Calculated properties

With DFT (PBEsol), we obtain for the band of the bend of OH bonded to Si (mixed with the motion of the slab's own bonds; the 3rd highest in wavenumber of 3 such; one mode per cell) at the reacting site after the step O-H* + HfCp(NMe2)3 → O-Hf(C5H5)(NMe2)2* + HNMe2 on hydroxylated (101) face of α-cristobalite SiO2 with 4.9 OH nm⁻² present as single silanols (1.6 nm² supercell) (remark: not checked against measurements; the product may have lower forms; rough, from few k-points) an in-plane IR intensity per cell (x + y) of 70 km/mol.